According to r2SCAN, orthorhombic LaCoSb3 (lanthanum cobalt antimonide) (space group Pbcm) has a formation energy per atom of -0.6 eV atom⁻¹.
According to r2SCAN, Ba2LaZn6 (space group P6/mmm) has a barium electric field gradient (V_zz) of -1.47 ×10²¹ V/m², a (V_xx − V_yy)/V_zz at the Ba site of 0.00, a magnitude of e²qQ/h at the Ba site of 8.38 MHz, a maximum barium nuclear quadrupole resonance (NQR) frequency of 4.19 MHz, a lanthanum electric field gradient (V_zz) of -10.7 ×10²¹ V/m² and a (V_xx − V_yy)/V_zz at the La site of 0.00.
According to r2SCAN+U, monoclinic CrAgO2F2 (space group P2_1/m) has an energy separation to the next valence band of the same spin of 0.00 eV.
At the HSE06 level, PbNiPuO6 (space group P-31c) shows a maximum absolute local magnetic moment on Pu (atomic-sphere integration) of 2.03 μ_B and a maximum absolute local magnetic moment on Ni (atomic-sphere integration) of 1.67 μ_B.